Simulation summary

Within r2SCAN, magnesium at the coincidence-lattice interface between the (001) faces of Mo and TiN (one solute atom per 0.79 nm², matched at 8:9 surface cells, rotated by 45°, TiN strained by -0.7% and -0.7%) (remark: not checked against measurements; an idealized interface, with no sites tried inside the TiN) is found to have a free-surface segregation energy of a substitutional solute in molybdenum, segregated to the Mo fracture surface (negative if bound) of -2.16 eV.
Al6Re in Cmcm was studied in r2SCAN with spin–orbit coupling + Boltzmann transport (remark: the same calculation in r2SCAN missed its lab check), where its electron mean free path in the a direction at 295 K, as the ρλ product over the electron-phonon resistivity equals 6.03 nm, its λb at 295 K, electron mean free path from (ρλ)_b/ρph,b equals 6.32 nm, its c-axis electron mean free path at 295 K, ρλ/ρph equals 4.91 nm, its current-weighted electron MFP along a at 295 K equals 6.60 nm, its b-axis electron mean free path at 295 K (current-weighted average) equals 7.13 nm and its electron mean free path along [001], weighted by contribution to the current, at 295 K equals 5.71 nm.
Within HSE06 on r2SCAN+rVV10 geometries, a vacuum-separated HfO2 (112) slab containing 5 cation planes and constructed from the tetragonal structure (space group P42/nmc) (indexed on a 3.6 × 3.6 × 5.2 Å cell, bare, held to its symmetry) (remark: not checked against measurements; keeps its phase only while its symmetry is held; the k-mesh can miss a band edge) is found to have an average ionization potential of the two surfaces of 6.15 eV, an EA (average of both surfaces) of 1.41 eV and a calculated electronic band gap (counting any surface states) of 4.74 eV.
Within RPBE//r2SCAN+rVV10, the reaction NH2* → NH* + H* (decomposition of an adsorbed fragment; the group's H moves to a surface C atom that is bonded to its site) at two bonded surface atoms (Si-NH2 and bare C) on 4H-SiC(11-20), otherwise H-terminated (1.07 nm² cell) (remark: r2SCAN+rVV10 missed its lab check on barriers) is found to have a forward activation energy of 2.09 eV and a reverse barrier height Eb,rev of 1.69 eV.
Within PBEsol, NiAs-type IrSn in P63/mmc is found to have a unit-cell parameter a of 3.981 Å and a lattice parameter c of 5.593 Å. Experiment gives it a = 3.988, c = 5.567 Å (NiAs type, 298 K).
An O atom (bonded to 1 In, 1 Ga and 1 Zn; 3.62 Å from the defect) at interstitial H (charge -1; as a hydroxyl; nearest metals Ga at 2.4 Å, In at 2.6 Å, Zn at 2.9 Å, Ga at 3.1 Å and Ga at 3.3 Å) in In-Ga-Zn oxide (amorphous, 1:1:2 metal atomic ratio) was studied in r2SCAN (remark: not checked against measurements; a learned potential made the glass; metals trap two of the electrons, and in HSE06 such forms are almost never as stable as charge +1; includes a lasting rearrangement of the glass; without the cell's charged background, about 0.2 eV higher per unit of positive charge; with the core hole its sign may differ), where its initial-state oxygen 1s core-electron binding energy minus its mean value in the film without defects equals -0.33 eV and its ΔEB(O 1s, initial state) with respect to the same site in the defect-free cell equals 0.08 eV.
the aqueous cleavage of the Si-N bond of Si(NH2)3-NHSiF3 (a cluster model of silicon nitride) by water (3 further explicit waters, in pure water, associative path) was studied in ωB97M-V/SMD//B3LYP-D4 (remark: this method missed its lab check), where its relative electronic energy of the pre-reactive complex (separated reactants set to zero) equals -41.1 kJ/mol, its electronic energy of TS1 (Si–O bond formation) relative to the isolated reactants equals 29.5 kJ/mol, its electronic energy of formation of the first intermediate (adduct) from the isolated reactants equals 18.8 kJ/mol, its electronic energy of the second transition state (2 hydrogen transfers) with respect to the isolated reactants equals 20.1 kJ/mol, its electronic energy change on forming the second intermediate (an adduct) from the isolated reactants equals -49.9 kJ/mol and its electronic energy of the silicon–nitrogen bond cleavage transition state (TS3) referenced to the infinitely separated reactants equals 17.2 kJ/mol.
Within RPBE//r2SCAN+rVV10, the reaction Si* + F* + H2(g) → SiH* + HF(g) at a top Si atom (originally bonded to 3 O and 1 F) on amorphous SiO2 (4.1 F nm⁻²) (1.45 nm² cell) (remark: not checked against measurements; one patch of a glass that a learned potential made) is found to have a ΔE of ligand uptake of 1.17 eV.
Within CCSD(T)//PBE0-D3(BJ), the gas-phase reaction AsI3 + H2O → AsI2(OH) + HI (remark: not checked against measurements) is found to have a heat of reaction at 298 K (ΔH, negative if exothermic) of 52.2 kJ/mol.
the gas-phase addition of SiH4 to MoO2I2 to form MoO(SiH3)(OH)I2 was studied in CCSD(T)//ωB97X-D3(BJ) (remark: not checked against measurements; its basis overbinds saddles with such heavy atoms, so the barrier is probably too low), where its 298 K activation enthalpy for the singlet channel measured from the separated-reactant asymptote equals 171.6 kJ/mol.
pseudomorphic Zr on Nb(100) (2 monolayers) was studied in r2SCAN+rVV10, where its WF equals 3.95 eV, its minimum first-layer–substrate Nb distance equals 3.00 Å, its Bader atomic charge averaged over the first layer equals 0.55 e, its surface-layer spin moment per atom, magnitude, from Hirshfeld analysis equals 0.56 Bohr magnetons and its top-layer d-band centroid relative to the Fermi energy equals 1.49 eV.
The jump of one host Rh atom into a neighboring Rh vacancy in Rh2Si in Pnma (2.8 Å jump with fractional vector -0.37, 0, 0.27, from the 4c Rh site whose nearest neighbor is Si at 2.47 Å to the 4c Rh site whose nearest neighbor is Si at 2.39 Å) was studied in r2SCAN (remark: not checked against measurements), where its activation barrier for the jump equals 1.33 eV and its reverse migration barrier equals 1.37 eV.
Within transition-state theory on r2SCAN+rVV10, the reaction Ru(tmm)(CO)3 → Ru(tmm)(CO)2* + CO (Ru(tmm)(CO)3 = tricarbonyl(trimethylenemethane)ruthenium) at a full inhibitor layer of ethanol (bound by EtOH + OH* → C2H5O* + H2O; 5.6 per nm²), less one molecule per cell, on Cu native-oxide surrogate, Cu2O(100) with 5.6 bridging OH per square nanometer (1.43 nm² cell, gas at 10 Pa) (remark: not checked against measurements; with estimated vibrations) is found to have a decadic logarithm of the rate constant for release of the gaseous product from the surface in s⁻¹ at 250 °C of 2.9 and a log10 of the reaction probability at 250 °C of -21.9.
Within transition-state theory on rev-vdW-DF2//r2SCAN+rVV10, the reaction [C6H5O]* + MoO2Cl2 → Cl* + [C6H5O]MoO2Cl* at a full inhibitor layer of phenol (bound by phenol → C6H5O* + ½ H2; 2.6 per nm²) on clean molybdenum (110) surface (1.54 nm² cell, gas at 10 Pa) (remark: not checked against measurements; from a constrained structure, not a true saddle; the product can fall back, so it assumes a further step that takes 1 s; the top may be a constrained point on the way into the layer; with estimated vibrations) is found to have a log10 of the net turnover frequency in s⁻¹ at 250 °C, neglecting competing reactions of -15.9, a log10 of the net turnover frequency in s⁻¹ at 400 °C, neglecting competing reactions of -15.5 and a log10 of the net turnover frequency in s⁻¹ at 550 °C, neglecting competing reactions of -15.3.
Within r2SCAN, an In atom (bonded to 5 O; 3.89 Å from the defect) at an O vacancy (charge +2; the missing O was bonded to 2 In and 1 Ga; nearest metals Ga at 2.1 Å, In at 2.5 Å, In at 2.5 Å, Ga at 2.6 Å and Ga at 3.3 Å) in glassy InGaZnO4 (remark: such values missed their lab check, which had only other elements; a learned potential made the glass) is found to have a nuclear quadrupole interaction constant C_Q(¹¹⁵In) of -80 MHz and a quadrupolar asymmetry of 0.89.
the decomposition of adsorbed Al(acac)(CH3CH(CH2)CH3)2 to adsorbed Al(acac)(CH3CH(CH2)CH3) and adsorbed CH3CH(CH2)CH3 on the Al/Ir-terminated (110) surface of IrAl (acac: acetylacetonate) was studied in harmonic transition-state theory on rev-vdW-DF2 (remark: this method missed its lab check on barriers; DFT didn't follow the whole path), where its base-10 logarithm of the forward reaction rate constant in s⁻¹ at 200 °C equals 7.3, its base-10 logarithm of the forward reaction rate constant in s⁻¹ at 300 °C equals 8.1, its base-10 logarithm of the forward reaction rate constant in s⁻¹ at 400 °C equals 8.6, its base-10 logarithm of the per-site reverse rate constant in s⁻¹ at 300 °C and unit coverages equals -1.1 and its reactive sticking coefficient at 300 °C (log10) equals 0.0.